Computed values

Crystal & Case & Theory & Remark & Wave number (harmonic) [cm⁻¹] \\
\hline
low-cristobalite SiO2(101) (single-silanol coverage: 4.9 nm⁻²) & loss peak (mostly the O-H stretch of OH bonded to Hf; the lower in wavenumber of 2 such) in the infrared difference spectrum (after less before, reacting groups only, field normal to the surface, 20 cm-1 line width) of the step Hf-O-H* + TiCl4 → Hf-O-TiCl3* + HCl (earlier: HfCl4 binds at O-H and loses Cl as HCl, then H2O replaces the grafted group's Cl with OH, releasing HCl (three times)), 1.6 nm² cell & r²SCAN+rVV10 & such values missed their lab check in r2SCAN+rVV10; the product may have lower forms & 3806 \\